First-principles data

ZrCl₄ on hydroxyl-covered wurtzite ZnO(0001), bridging OH density 5.6 nm⁻², undissociated, 0.92 molecules/nm² by r²SCAN+rVV10 (remark: the slab has an unscreened polarization field; a bond of the surface opens) -> net Bader charge of the adsorbate -0.29 e, E_vac(after adsorption) − E_vac(before adsorption) 1.92 eV
gas-phase reaction N2H4 → 2 NH2 by PBE0-D3(BJ) (remark: not checked against measurements) -> 298 K enthalpy of reaction 271.3 kJ mol⁻¹, ΔrS(298 K, 1 bar) 153 J/(mol K)
monoclinic ZrO₂ in P2₁/c, complex of nitrogen at the oxygen position and hydrogen in an interstitial position (N_O–Hᵢ), charge +2, at a 3-fold site of O, C1 symmetry, local vibrational mode: the 2nd highest of 3, a bend or wag of H across its bond to N by r2SCAN meta-GGA -> harmonic vibrational wavenumber 1461 1/cm, harmonic LVM frequency ω after D-for-H substitution at the defect 1077 1/cm, harmonic LVM frequency (defect nitrogen as ¹⁵N instead of ¹⁴N) 1459 1/cm, ω_harm (¹⁶O→¹⁸O, one O at 1.48 Å from defect N) 1458 1/cm
amorphous Si₃N₄ film surface with NH₂ and NH site densities of 4.3 and 4.3 nm⁻², respectively, full inhibitor layer of methanethiol (bound by MeSH + NH2* → CH3S* + NH3), grafting density 3.4 molecules/nm², 1.16 nm² simulation cell by optB88-vdW//r²SCAN+rVV10 (remark: r2SCAN+rVV10 missed its lab check on layers' densities and losses; one patch of a glass that a learned potential made; the slab has a lower form; this layer may not form) -> average reaction energy per molecule -0.16 eV, re-adsorption reaction energy of the least strongly bound molecule -0.05 eV
silicon at the (11-21)[1-100] symmetric tilt grain boundary in hcp ruthenium, one segregated atom for every 0.84 nm² of boundary by GGA-PBEsol (remark: only its sign in r2SCAN was checked against measurements) -> Rice-Wang ΔW_sep per solute, most favorable free-surface site on either side of the fracture (< 0 embrittling) -1.23 eV
step cyclo[CCCHCHCHCHCHCH]_ads → CHCHCHCHCCCHCH_ads on the IrSi(011) slab terminated by Si (bulk cell axes b < a < c) by r²SCAN+rVV10//rev-vdW-DF2 (remark: the same calculation in rev-vdW-DF2 missed its lab check) -> forward barrier Ea,fwd, referenced to the adsorbed reactant 1.44 eV
Σ29 (520)[001] symmetric tilt grain boundary in diamond-cubic Si by GGA-PBEsol (remark: not checked against measurements) -> W_sep 2.56 J/m²
otherwise H-covered 4H-SiC(0001) with bilayer steps, reaction CH3* + H* → CH2* + H2(g) (elimination from an adsorbed fragment; the group's H leaves with the other site's H) at an atom of a step's edge and the lower terrace's nearest (C-CH3 and Si-H), 2.62 nm² cell by r²SCAN+rVV10 (remark: not checked against measurements) -> forward reaction barrier, Ea,fwd 3.44 eV, reverse barrier from the adsorbed products 1.43 eV
amorphous ternary oxide containing indium and zinc in a mole ratio of 1 to 2, Zn atom (bonded to 4 O; 3.03 Å from the defect) at an O vacancy (charge +2; the missing O was bonded to 4 In; nearest metals In at 2.4 Å, In at 2.4 Å, In at 2.5 Å, In at 2.7 Å and Zn at 3.0 Å) by HSE06 on r²SCAN geometries (remark: such values missed their lab check; a learned potential made the glass; the structure isn't a minimum in HSE06) -> nuclear quadrupole coupling constant C_Q of ⁶⁷Zn -29.6 MHz
gas-phase dissociation SiH3(CH2SiMe3)⁺ → SiH2(CH2SiMe3) + H⁺ by ωB97M-V//ωB97X-D3(BJ) (remark: not checked against measurements) -> 0 K dissociation energy 8.17 eV
the aqueous cleavage of the Ge-Ge bond of GeH2(GeH3)-GeH3 (a cluster model of germanium) by F⁻, 3 further explicit waters, etchant at 1 mol/L, direct path with no adduct by r²SCAN-D4/SMD//B3LYP-D4 (remark: this method missed its lab check) -> ΔG(separated reactants → reactant complex) at 25 °C 34.8 kJ mol⁻¹, Gibbs energy with respect to the infinitely separated reactants of the intermediate with the bond cleaved and a new group attached to the centre at 25 °C 136.4 kJ mol⁻¹, ΔG(TS2, Ge–O formation + H transfer) vs. separated reactants at 25 °C 148.2 kJ mol⁻¹, G(product complex) − G(separated reactants) at 25 °C 72.4 kJ mol⁻¹
SiH3(NMe2) adsorbed on fluorinated bixbyite In2O3(111), with 3.4 bridging F per nm², undissociated, 0.56 molecules/nm² by rev-vdW-DF2//r²SCAN+rVV10 (remark: not checked against measurements; at best metastable, as a reacted form is lower in r2SCAN+rVV10; a bond of the surface opens) -> adsorption energy, defined as E(adsorbate/surface) − E(surface) − E(free adsorbate) -1.04 eV
Pd2 cluster adsorbed on monolayer MoS₂, lowest-energy geometry found, no chemical reaction with the support by r²SCAN+rVV10 (remark: this method missed its lab check) -> binding energy per atom relative to isolated adatoms (positive = bound) 0.07 eV, dissociation energy for loss of one atom as an isolated adatom 0.13 eV, per-atom atomization energy of the supported cluster, to free atoms and the bare surface 2.71 eV
o-HfO₂ in Pca2₁, rhenium at the hafnium position (Re_Hf) by HSE06 hybrid DFT -> minimum Re–O interatomic distance in charge state -3 2.06 Å, distance of the Re atom from the lattice site, charge -3 0.71 Å
bare W(110), Mo atom (in ClMoO2; bonded to 2 O and Cl, and to W of the surface) of the adsorbed product of the step MoO2Cl2 → MoO2Cl* + Cl*, coverage 0.88 per nm² by RPBE ΔSCF on r²SCAN+rVV10 geometries (remark: its lab check passed, but had no case like this; its calibration, in a metal, may not carry over; the product may have lower forms; less sure for a transition metal in a compound) -> molybdenum 3d5/2 electron binding energy below the Fermi level after calibration against a single experimental peak 228.45 eV
decomposition of surface-bound CO₂ to surface-bound CO and oxygen adatom on Rh(211) by harmonic transition-state theory on RPBE//rev-vdW-DF2 (remark: the reactant is unbound in this method, so this means little) -> log10 of the rate constant of the forward reaction in s⁻¹ at 200 °C 7.3, log10 of the rate constant of the forward reaction in s⁻¹ at 300 °C 8.3, log10 of the rate constant of the forward reaction in s⁻¹ at 400 °C 9.1
N at the fcc Cu Σ13 (510)[001] symmetric tilt boundary, one segregated atom for every 0.98 nm² of boundary by GGA-PBEsol (remark: only its sign in r2SCAN was checked against measurements) -> Rice-Wang ΔW_sep per solute, most favorable free-surface site on either side of the fracture (< 0 embrittling) -0.61 eV
methylated amorphous SiO₂ with 2.8 × 10¹⁴ Si-CH₃/cm² and 1.4 × 10¹⁴ OH/cm² (SiOCH model), reaction BuNH2 → C4H10N* + H* (by N-H scission, opening one of the surface's Si-O bonds; BuNH2 = butylamine), 1.45 nm² periodic slab, gas held at 10 Pa by transition-state theory on optB88-vdW//r²SCAN+rVV10 (remark: r2SCAN+rVV10 missed its lab check on sticking probabilities; a lower path may exist; one patch of a glass that a learned potential made; the slab may have a lower form; with estimated vibrations) -> common logarithm of the forward reaction rate coefficient (per second, from the adsorbed state) at 250 °C -2.4
amorphous Ta2O5 with 4.7 OH per nm², H2 adsorbed on a full inhibitor layer of bis(dimethylamino)dimethylsilane (bound by SiMe2(NMe2)2 + H* → SiC4H12N* + C2H7N; 3.1 per nm²), 1.27 nm² cell by transition-state theory on ωB97M-V//r²SCAN+rVV10 (remark: r2SCAN+rVV10 missed its lab check on layers' densities and losses; one patch of a glass that a learned potential made; the slab has a lower form) -> log10(k_des/s⁻¹) for molecular desorption at 150 °C 11.9, log10(k_des/s⁻¹) for molecular desorption at 250 °C 11.8, log10(k_des/s⁻¹) for molecular desorption at 350 °C 11.7, log10(k_des/s⁻¹) for molecular desorption at 450 °C 11.6
TiN (100), bare, reaction Mo(MeCp)(CO)2(NO) → Mo(MeCp)(CO)2(NO)* (between the inhibitors; Mo(MeCp)(CO)2(NO) = dicarbonyl(methylcyclopentadienyl)(nitrosyl)molybdenum) at a full inhibitor layer of acetylacetone (enol) (bound by Hacac → C5H7O2* + ½ H2; 3.4 per nm²), less one molecule per cell,, 1.78 nm² periodic slab, gas held at 10 Pa by transition-state theory on optB88-vdW//r²SCAN+rVV10 (remark: not checked against measurements; from a constrained structure, not a true saddle; the top may be a constrained point on the way into the layer; with estimated vibrations) -> log10(r_net / s⁻¹) per site at 150 °C, competing reactions neglected -3.4, log10(r_net / s⁻¹) per site at 250 °C, competing reactions neglected -3.4, log10(r_net / s⁻¹) per site at 350 °C, competing reactions neglected -4.2
*Ir(CO) → *Ir + *CO on Ir(211) by optB88-vdW//rev-vdW-DF2 (remark: the same calculation in rev-vdW-DF2 missed its lab check) -> forward barrier Ea,fwd, referenced to the adsorbed reactant 0.46 eV
aqueous conversion of [MoO2(C6H7O7)(OH)] (distorted octahedral, singlet, ligand bound by 1 alcohol O and 2 carboxyl O, protonated at carboxyl O ×3) to [MoO(C6H6O7)(OH)2] (octahedral, singlet, ligand bound by 1 alcohol O and 2 carboxyl O, protonated at carboxyl O ×2), balanced by liquid water; ligand, in any protonation state: citrate by LC-ωPBE-D3(BJ)/SMD//B3LYP-D4 with no outer waters (remark: not checked against measurements) -> Gibbs energy change under standard-state conditions at 25 °C 8.7 kJ mol⁻¹
Al(CH₃)F₂* on Mo(110) by r²SCAN+rVV10//rev-vdW-DF2 (remark: the same calculation in rev-vdW-DF2 missed its lab check; some starts fell apart, so it may be short-lived) -> energy of adsorption (negative = exothermic) -2.15 eV, formation energy relative to Al(s), CH₄(g), HF(g) and H₂(g) -4.17 eV
dissociative electron ionisation of an isolated SnBr₃I molecule into SnBr₃⁺, atomic iodine and 2 outgoing electrons by B2GP-PLYP-D3(BJ)//ωB97X-D3(BJ) (remark: not checked against measurements) -> thermochemical reaction threshold ΔE(0 K) 10.60 eV
LaPt in Cmcm, axes a < c < b by PBEsol + Boltzmann transport with electron-phonon scattering (remark: the same calculation in r2SCAN missed its lab check on Hall coefficients for a constant mean free path) -> ordinary Hall coefficient for B ∥ a and ωcτ ≪ 1 at 295 K (RH < 0 for electrons) -0.891 ×10⁻¹⁰ m³/C, low-field Hall coefficient R0 for H ∥ b at T = 295 K -0.492 ×10⁻¹⁰ m³/C, normal Hall coefficient at 295 K in a weak magnetic field parallel to c (negative for n-type conduction) -0.683 ×10⁻¹⁰ m³/C, orientationally averaged weak-field ordinary Hall coefficient at 295 K -0.688 ×10⁻¹⁰ m³/C, phonon-limited μH at 295 K (from directional averages) 4.4 cm²/Vs
AlV₂C in P6₃/mmc, interstitial hydrogen diffusion, without tunneling correction, no direction given by r²SCAN + harmonic transition-state theory (remark: not checked against measurements) -> ratio of the diffusion coefficient of deuterium to that of hydrogen at 100 °C 1.29, ratio of the diffusion coefficient of deuterium to that of hydrogen at 400 °C 0.91, ratio of the diffusion coefficient of deuterium to that of hydrogen at 800 °C 0.79
amorphous In-Ga-Zn-O (In:Ga:Zn = 2:2:1), O atom (bonded to 2 Ga and 1 Zn; 2.87 Å from the defect) at interstitial H (charge -1; as H on metal; nearest metals Ga at 1.8 Å, Zn at 1.9 Å, In at 2.0 Å, Ga at 3.3 Å and Zn at 3.7 Å) by LAK on r²SCAN geometries (remark: such values missed their lab check; a learned potential made the glass; usually not the lowest form at this charge) -> ¹⁷O quadrupole coupling constant (C_Q) 4.83 MHz
low-density amorphous InGaZnO₄ (4.75 g/cm³), O atom (bonded to 1 In and 2 Ga; 3.30 Å from the defect) at interstitial H (charge -1; as H on metal; nearest metals In at 1.8 Å, Ga at 2.8 Å, In at 3.1 Å, In at 3.1 Å and Zn at 3.2 Å) by r2SCAN meta-GGA (remark: such values missed their lab check; a learned potential made the glass; usually not the lowest form at this charge) -> ¹⁷O quadrupole coupling constant (C_Q) 5.07 MHz, electric field gradient asymmetry parameter 0.51
amorphous In-Ga-Zn-O (In:Ga:Zn = 4:2:3), O atom (neighbours In at 2.11 Å (which has 5 O), In at 2.14 Å (6 O), In at 2.18 Å (5 O); 2.56 Å from the defect) at an O vacancy (charge +2; the missing O was bonded to 1 In, 2 Ga and 1 Zn; nearest metals In at 2.2 Å, Ga at 2.2 Å, Ga at 2.4 Å, Zn at 3.1 Å and Ga at 3.2 Å) by r2SCAN meta-GGA (remark: not checked against measurements; a learned potential made the glass; the structure isn't a minimum in HSE06; without the cell's charged background, about 0.2 eV higher per unit of positive charge; with the core hole its sign may differ) -> O 1s binding energy shift without final-state effects, relative to the O average in the defect-free film 0.31 eV, initial-state O 1s core-level binding energy shift relative to the same atom in the defect-free structure 0.68 eV
CoSi₂ in Fm-3m, CaF2-type, uniaxial tensile stress along [100] superimposed on a fixed hydrostatic pressure of 8 GPa, other stresses relaxed, stress and strain measured from the pressurized state by r2SCAN meta-GGA (remark: run without spin, though a magnetic state lies lower at the highest stress) -> true tensile stress σ at ε = 1% 1.56 GPa, true tensile stress σ at ε = 2.5% 3.65 GPa, true tensile stress σ at ε = 5% 6.90 GPa, true tensile stress σ at ε = 7.5% 9.84 GPa, true tensile stress σ at ε = 10% 12.5 GPa, true tensile stress σ at ε = 12.5% 14.8 GPa
gas-phase dissociation Ti(NHMe)4⁻ → Ti(NHMe)3⁻ + NHMe by ωB97M-V//ωB97X-D3(BJ) (remark: not checked against measurements; a ground state's spin is unsure) -> 0 K dissociation energy 3.83 eV
NiAl (110), bare, reaction H2 → H* + H*, supercell area of 0.92 nm² by rev-vdW-DF2//r²SCAN+rVV10 (remark: r2SCAN+rVV10 missed its lab check on barriers) -> surface reaction barrier starting from the adsorbed state 0.11 eV, ETS − E(separated reactants) 0.20 eV